According to r2SCAN, LiCuGaSe3 [Cc] has a mean atomic volume of 22.2 Å³/atom.